DFT results

silicon-I, substitutional palladium impurity (Pd_Si), charge -1, spin 1/2, about C1 symmetry, nucleus: Pd with 4 Si at 2.31 to 2.36 Å, part of the defect and with the most spin; r2SCAN on HSE06 geometries (remark: not the lowest state that a search found; the ground state is unsure); net spin within the atom's Voronoi cell: 0.205 electrons